{"formula": "monoclinic Ho3 Pr1 S6", "sg": "No. 11", "case": "F(S), 2e site (0.48, 0.25, 0.11)", "xc": "r2SCAN with HSE06 band edges", "remark": "further charges may be stable; 4f levels left out", "transition level above valence band (+1/0) [eV]": 1.75, "transition level below conduction band (+1/0) [eV]": 0.04}
{"formula": "Mo2O4(P2O7)", "sg": "Pnma", "case": "Cl on O's site, site 4c at 0.05 0.25 0.08", "xc": "r2SCAN with HSE06 band edges", "transition level above valence band (+1/0) [eV]": 2.69, "transition level below conduction band (+1/0) [eV]": 1.53}
{"formula": "monoclinic Al4 Se7 Sn1", "sg": "No. 7", "case": "V(Se), 2a position with (x, y, z) = (0.37, 0.42, 0.69)", "xc": "DD-RSH-CAM", "transition level above valence band (+2/0) [eV]": 1.20, "transition level below conduction band (+2/0) [eV]": 2.45, "transition level above valence band (0/-2) [eV]": 2.93, "transition level below conduction band (0/-2) [eV]": 0.72}
{"formula": "2H-WSe₂", "sg": "No. 194", "case": "N(Se)–V(W) complex", "xc": "DFT-r2SCAN", "remark": "N_Se–v_W(0) is lower with its parts further apart", "transition level above valence band (0/-1) [eV]": 0.15}
{"formula": "monoclinic Ca2 O6 Sb1 Sc1", "sg": "No. 14", "case": "Mg(Sc)", "xc": "r2SCAN with HSE06 band edges", "remark": "further charges may be stable", "transition level above valence band (0/-1) [eV]": 1.10, "transition level below conduction band (0/-1) [eV]": 4.69}
{"formula": "wolframite-type MgMoO₄", "case": "Oᵢ", "xc": "r2SCAN with HSE06 band edges", "transition level above valence band (+2/+1) [eV]": 1.12, "transition level below conduction band (+2/+1) [eV]": 2.82, "transition level above valence band (+1/0) [eV]": 1.56, "transition level below conduction band (+1/0) [eV]": 2.39, "transition level above valence band (0/-2) [eV]": 3.25, "transition level below conduction band (0/-2) [eV]": 0.69}
{"formula": "alpha-BeCl2", "sg": "Ibam", "case": "S on Cl's site", "xc": "r2SCAN+rVV10 with HSE06 band edges", "transition level above valence band (+1/0) [eV]": 1.37, "transition level below conduction band (+1/0) [eV]": 6.48, "transition level above valence band (0/-1) [eV]": 3.56, "transition level below conduction band (0/-1) [eV]": 4.29}
{"formula": "monoclinic Ba1 P3 Pt2", "sg": "No. 14", "case": "V(Ba)", "xc": "r2SCAN with HSE06 band edges", "remark": "further charges may be stable", "transition level above valence band (+2/0) [eV]": 0.33, "transition level below conduction band (+2/0) [eV]": 0.14}
{"formula": "rhombohedral Er1 Na1 S2", "sg": "No. 166", "case": "Mg(Na)", "xc": "DFT-HSE06", "remark": "further charges may be stable; 4f levels left out", "transition level above valence band (+1/0) [eV]": 3.20, "transition level below conduction band (+1/0) [eV]": 0.05}
{"formula": "monoclinic Ag1 Al1 Ge2 O6", "sg": "No. 15", "case": "Mg(Al)", "xc": "DFT-HSE06", "remark": "further charges may be stable", "transition level above valence band (0/-1) [eV]": 0.77, "transition level below conduction band (0/-1) [eV]": 2.47}
{"formula": "baddeleyite (ZrO₂)", "case": "Si(Zr)–Ti(Zr) complex", "xc": "PBE0", "remark": "some electrons of Si_Zr–Ti_Zr(-2) may be the host's own", "transition level above valence band (-1/-2) [eV]": 5.33}
{"formula": "orthorhombic Nb1 O4 Sc1", "sg": "No. 30", "case": "vanadium atom occupying a scandium lattice site", "xc": "DFT-HSE06", "transition level above valence band (+2/+1) [eV]": 1.82, "transition level below conduction band (+2/+1) [eV]": 3.10, "transition level above valence band (+1/0) [eV]": 2.59, "transition level below conduction band (+1/0) [eV]": 2.33, "transition level above valence band (0/-1) [eV]": 4.32, "transition level below conduction band (0/-1) [eV]": 0.60}